Within r2SCAN+rVV10, H-terminated 4H-SiC(000-1) (one H per top C) with 12.2 H per nm² replaced by Cl (A = 0.98 nm² per surface cell) (remark: a rebuilt layer, which a real surface needn't reach; on the hexagonally stacked one of this polytype's two terraces) is found to have a broken backbonds per supercell of 12.
Within r2SCAN+rVV10, a rearranged form of amorphous SiO2 with free OH, after adsorbing 2.8 HCl per nm² (1.45 nm² cell) (remark: a rebuilt layer, which a real surface needn't reach; one patch of a glass that a learned potential made) is found to have a broken backbonds per supercell of 8.
mixed H/I-terminated Si(110), made from the one-H-per-top-Si-atom surface by replacing 0.8 H per nm² with I (A = 1.25 nm² per surface cell) was studied in r2SCAN+rVV10, where its broken backbonds per supercell equals 0.
initially bare α-Al2O3(1-102), after replacing 12.3 O per nm² by S (A = 1.22 nm² per surface cell) was studied in r2SCAN+rVV10 (remark: a rebuilt layer, which a real surface needn't reach), where its broken backbonds per supercell equals 15.
a rearranged form of amorphous Ta2O5 with OH, after adsorbing 6.3 HCl per nm² (1.27 nm² cell) was studied in r2SCAN+rVV10 (remark: a rebuilt layer, which a real surface needn't reach; one patch of a glass that a learned potential made; the starting surface has a lower form), where its broken backbonds per supercell equals 4.
an a-Si2N2O surface with 1.7 NH2, 3.4 OH and 3.4 NH per nm², after 6.8 HCl per nm² have adsorbed (A = 1.18 nm² per surface cell) was studied in r2SCAN+rVV10 (remark: a rebuilt layer, which a real surface needn't reach; one patch of a glass that a learned potential made; the starting surface has a lower form), where its broken backbonds per supercell equals 3.
H/Ru(10-10) with 6.5 H atoms nm⁻² adsorbed on the originally clean surface (A = 0.92 nm² per surface cell) was studied in r2SCAN+rVV10 (remark: its electronic state is in doubt; r2SCAN+rVV10's magnetism here may be an artefact), where its broken backbonds per supercell equals 0.
F/Cu(100) with 15.8 F atoms nm⁻² adsorbed on the originally clean surface (A = 1.01 nm² per surface cell) was studied in r2SCAN+rVV10 (remark: a rebuilt layer, which a real surface needn't reach), where its broken backbonds per supercell equals 19.
S/Ir(100) with 3.4 S atoms nm⁻² adsorbed on the originally clean surface (A = 1.18 nm² per surface cell) was studied in r2SCAN+rVV10, where its broken backbonds per supercell equals 0.
Within r2SCAN+rVV10, initially bare rutile GeO2(110), after replacing 5.6 O per nm² by S (A = 1.07 nm² per surface cell) (remark: a rebuilt layer, which a real surface needn't reach; sensitive to the slab's thickness) is found to have a broken backbonds per supercell of 2.
Within r2SCAN+rVV10, S/Al(100) with 3.1 S atoms nm⁻² adsorbed on the originally clean surface (A = 1.27 nm² per surface cell) (remark: a rebuilt layer, which a real surface needn't reach) is found to have a broken backbonds per supercell of 4.
Within r2SCAN+rVV10, AlN(0001) with a 3:4 F:top-layer Al ratio, after substitution of 2.0 N nm⁻² by 3 F apiece (A = 1.00 nm² per surface cell) (remark: a rebuilt layer, which a real surface needn't reach; the polar slab has an unscreened field) is found to have a broken backbonds per supercell of 3.
Within r2SCAN+rVV10, initially bare bixbyite Y2O3(111), after replacing 1.5 O per nm² by S (1.94 nm² cell) is found to have a broken backbonds per supercell of 0.
Ge(111), with one H on each top Ge atom, after adsorbing 4.8 H per nm² (1.25 nm² cell) was studied in r2SCAN+rVV10 (remark: a rebuilt layer, which a real surface needn't reach), where its broken backbonds per supercell equals 3.
Within r2SCAN+rVV10, initially bare tetragonal SrTiO3(001), SrO-ended, after replacing 0.8 O per nm² by 2 Br each (1.21 nm² cell) is found to have a broken backbonds per supercell of 0.
Within r2SCAN+rVV10, hydroxylated MgO(111), with 13.1 bridging OH per nm², after adsorbing 6.6 HCl per nm² (0.92 nm² cell) (remark: a rebuilt layer, which a real surface needn't reach) is found to have a broken backbonds per supercell of 12.